DFT results

| Crystal | Space group | System | Functional | Remark | Result |
|---|---|---|---|---|---|
| In<sub>2</sub>AlAsSb<sub>2</sub> | P3m1, no. 156 | under biaxial strain of +2% in the (0001) plane | DFT (LDA) | - | lowest optical phonon at the zone centre (negative if imaginary) 36.37 cm⁻¹ |
| Cu<sub>2</sub>SnBi | P-6m2, no. 187 | - | DFT (PBE) | - | lowest optical phonon at the zone centre (negative if imaginary) 77.83 cm⁻¹ |
| Sc<sub>4</sub>AlN<sub>5</sub> | R-3m, no. 166 | - | DFT (PBEsol) | - | lowest optical phonon at the zone centre (negative if imaginary) 127.7 cm⁻¹ |
| GeZnO2 | Pmc21 | - | DFT (PBEsol) | - | lowest optical phonon at the zone centre (negative if imaginary) 59.74 cm⁻¹; mean electronic relative permittivity 4.511; long-wavelength refractive index (mean over directions) 2.124 |
| cubic K3Bi | Fm-3m | - | DFT (r2SCAN) | - | lowest optical phonon at the zone centre (negative if imaginary) 55.92 cm⁻¹ |
| Al<sub>2</sub>TaNbO<sub>8</sub> | I-4, no. 82 | - | MACE-MPA-0 (machine-learned potential) | - | lowest optical phonon at the zone centre (negative if imaginary) 154.7 cm⁻¹ |
| AgInAsCl | P3m1, no. 156 | under biaxial strain of +2% in the (0001) plane | PET-MAD-S 1.6 (machine-learned potential) | - | lowest optical phonon at the zone centre (negative if imaginary) 23.67 cm⁻¹ |
| CsSbSe2 | P2/c | - | PET-MAD-S 1.6 (machine-learned potential) | - | lowest optical phonon at the zone centre (negative if imaginary) 21.81 cm⁻¹ |
| KLaCrO<sub>4</sub> | I4mm, no. 107 | - | MACE-MPA-0 (machine-learned potential) | - | lowest optical phonon at the zone centre (negative if imaginary) 45.74 cm⁻¹ |
| Rb2ZrWCl6 | P-3m1 | - | MACE-MPA-0 (machine-learned potential) | doubtful: it relaxed to a cell whose proportions differ from the given one's by over 8% | lowest optical phonon at the zone centre (negative if imaginary) -43.13 cm⁻¹ |
| BaAl<sub>2</sub>HfO<sub>6</sub> | P4/mmm, no. 123 | - | DFT (PBE) | - | lowest optical phonon at the zone centre (negative if imaginary) -215.2 cm⁻¹ |
| Lu<sub>2</sub>YN<sub>3</sub> | Immm, no. 71 | - | DFT (PBE) | - | lowest optical phonon at the zone centre (negative if imaginary) 107.8 cm⁻¹ |